1. Cd8S2Te3Se3 (P1): optPBE-vdW calculated band gap 0.52 eV
2. orthorhombic ordered Ge₁.₅Si₁.₅C (Pmm2, #25), at a pressure of 6 GPa: HSE06 volume 15.1 Å³ per atom